* Cr$_{2}$Fe [P-3m1, No. 164]: DFT-PBEsol density of states within about 0.2 eV of the Fermi energy 0.988 states/eV per atom, avg. Fermi velocity v$_{F}$ 3.285 10⁵ m/s, spin polarization P close to the Fermi level 38.28 %, largest local magnetic moment (spin contribution) 1.841 μB, relative total energy (Fmmm phase taken as zero) 55.02 meV atom⁻¹
* AlNb$_{2}$Rh$_{2}$Sb [I-42d, No. 122]: DFT-PBEsol ΔH$_{f}$ -0.53 eV per atom
* Al$_{7}$Co [Fm-3m, No. 225]: DFT-HSE06 density of states within about 0.2 eV of the Fermi energy 0.418 states/eV per atom
* FeV$_{6}$W [Amm2, No. 38], (001) biaxial strain, ε = +0.5%: HISS theoretical E$_{g}$ 0.00 eV
* C4H9Cl2F3O3PSeSb [P21/c]: HSE06+D3(BJ) ΔH$_{f}$ -0.62 eV per atom
* Rh$_{2}$ScTe$_{2}$Y [P-4m2, No. 115]: DFT-r2SCAN electron effective mass 0.25 m_0
* Ru$_{3}$W [Imm2, No. 44]: PET-OMAD-S (machine-learned potential) cell volume per atom 13.9 Å³ per atom
* CSe$_{2}$ [P4$_{2}$/mnm, No. 136]: PET-OMAD-S+D3(BJ) (machine-learned potential) C$_{44}$ 3.70 GPa, Poisson's ratio (Voigt–Reuss–Hill average) 0.220